First-principles data

Compound, Space group, Functional, Ru quadrupolar coupling constant C_Q (absolute value) [MHz], Highest-frequency Ru NQR line [MHz]
Zr2RuIr3Si4, No. 115, r2SCAN, 81.4, 24.4